{"compound": "TiAl(101) on HfO2(001) (tetragonal zirconia structure)", "method": "r2SCAN+rVV10", "interlayer distance at the interface [Å]": 1.20}
{"compound": "film of Rh(111) on ZnTiO3(10−14) (ilmenite type)", "method": "r2SCAN+rVV10", "interlayer distance at the interface [Å]": 1.73}
{"compound": "film of Cu(111) on YOF(0001) (rhombohedral oxyfluoride type)", "method": "r2SCAN+rVV10", "interlayer distance at the interface [Å]": 2.43}
{"compound": "Ag(111) on SrO(001) (rock salt structure)", "method": "r2SCAN+rVV10", "interlayer distance at the interface [Å]": 2.87}
{"compound": "film of Cu(111) on La2SiO5(−101) (X1 oxyorthosilicate type)", "method": "r2SCAN+rVV10", "interlayer distance at the interface [Å]": 1.98}
{"compound": "film of Co(0001) on ZrO2(−111) (baddeleyite structure)", "method": "r2SCAN+rVV10", "interlayer distance at the interface [Å]": 1.45}
{"compound": "film of Re(0001) on HfSiO4(101) (zircon type)", "method": "r2SCAN+rVV10", "interlayer distance at the interface [Å]": 2.35}
{"compound": "film of Ag(111) on LiF(001) (rock salt type)", "method": "r2SCAN+rVV10", "interlayer distance at the interface [Å]": 2.98}
{"compound": "film of Pd(001) on KCl(110) (rock salt type)", "method": "r2SCAN+rVV10", "interlayer distance at the interface [Å]": 2.31}
{"compound": "film of Pb(111) on SiO2(0001) (quartz structure)", "method": "r2SCAN+rVV10", "interlayer distance at the interface [Å]": 3.53}
{"compound": "film of Mo(110) on Sc2O3(110) (bixbyite type)", "method": "r2SCAN+rVV10", "interlayer distance at the interface [Å]": 1.78}
{"compound": "film of Pb(001) on VC(110) (rock salt type)", "method": "r2SCAN+rVV10", "interlayer distance at the interface [Å]": 2.19}
{"compound": "film of Cr(110) on LiCl(110) (rock salt type)", "method": "r2SCAN+rVV10", "interlayer distance at the interface [Å]": 2.29}
{"compound": "film of Au(111) on PbF2(111) (fluorite type)", "method": "r2SCAN+rVV10", "interlayer distance at the interface [Å]": 2.64}
{"compound": "film of Ni(111) on WO3(010) (monoclinic tungsten trioxide type)", "method": "r2SCAN+rVV10", "interlayer distance at the interface [Å]": 1.33}
{"compound": "film of Cr(110) on Ta2O5(100) (B-type pentoxide type)", "method": "r2SCAN+rVV10", "interlayer distance at the interface [Å]": 1.66}
{"compound": "film of Ni(111) on SiO2(100) (rutile structure)", "method": "r2SCAN+rVV10", "interlayer distance at the interface [Å]": 1.92}
{"compound": "film of Ba(110) on Al-terminated LiAlO2(101) (γ-LiAlO2 type)", "method": "r2SCAN+rVV10", "interlayer distance at the interface [Å]": 1.38}
{"compound": "Pt(001) on LaOBr(001) (matlockite structure)", "method": "r2SCAN+rVV10", "interlayer distance at the interface [Å]": 2.53}
{"compound": "film of In(101) on MgF2(110) (rutile type)", "method": "r2SCAN+rVV10", "interlayer distance at the interface [Å]": 2.46}
{"compound": "film of Cu(111) on PbWO4(101) (scheelite type)", "method": "r2SCAN+rVV10", "interlayer distance at the interface [Å]": 2.21}
{"compound": "film of TiN(001) on TiO2(110) (rutile structure)", "method": "r2SCAN+rVV10", "interlayer distance at the interface [Å]": 2.06}
{"compound": "film of Hf(0001) on Hf-terminated SrHfO3(101) (orthorhombic perovskite type)", "method": "r2SCAN+rVV10", "interlayer distance at the interface [Å]": 2.21}
{"compound": "Cr(110) on BeAl2O4(100) (olivine structure)", "method": "r2SCAN+rVV10", "interlayer distance at the interface [Å]": 1.67}